{"compound": "amorphous ZrO2 between TiN(001) electrodes", "system": "N atom (bonded to 5 Ti at 2.13 to 2.21 Å and 1 Zr at 2.25 Å; in the electrode's outer plane) in a stack", "method": "r2SCAN", "remark": "one small model of the interface; the stack has a lower, rebuilt form", "ground-state net Bader charge on the nitrogen atom [e]": -1.84}